{"compound": "RbGdSe₂", "space_group": "R-3m, no. 166", "system": "(0001) surface, half a plane of Rb termination above Se", "method": "r²SCAN+rVV10", "azimuthally averaged tensile surface stress [N/m]": 0.0}
{"compound": "YFe₂B₂", "space_group": "I4/mmm, no. 139", "system": "(101) surface, half a plane of Y termination above Fe", "method": "r2SCAN", "E_surf [J m⁻²]": 2.62}
{"compound": "K2SrP4O12", "space_group": "I-4", "method": "r2SCAN", "calculated bandgap energy [eV]": 6.55}
{"compound": "PtSnSe", "space_group": "Pca2₁, no. 29", "system": "point defect Hᵢ, in the growth regime where the defect forms most readily", "method": "r²SCAN with HSE06 band edges", "formation energy with the Fermi level at midgap [eV]": 1.36}
{"compound": "iodyl disulfate", "space_group": "P2₁/c, no. 14", "system": "point defect F_O, 4e Wyckoff site, (x, y, z) = (0.08, 0.67, 0.68)", "method": "HSE06", "trap level E_t − E_v (+1/-1) [eV]": 2.74, "trap depth E_c − E_t (+1/-1) [eV]": 1.59}
{"compound": "nickel monosilicide", "space_group": "Pmmn, no. 59", "system": "P as a dilute alloying solute", "method": "r2SCAN", "remark": "it replaces Si; with a chemical potential of -0.16 eV for the replaced atom", "impurity solution energy relative to its pure element [eV]": 0.42}
{"compound": "Rb₂PdF₆", "space_group": "Fm-3m, no. 225", "system": "point defect Liᵢ", "method": "HSE06", "remark": "further charges may be stable", "trap level E_t − E_v (+1/0) [eV]": 3.50, "trap depth E_c − E_t (+1/0) [eV]": 1.11}
{"compound": "BiIn₃Te₂", "space_group": "I4/mmm, no. 139", "method": "r²SCAN+rVV10", "formation enthalpy [eV/atom]": -0.28}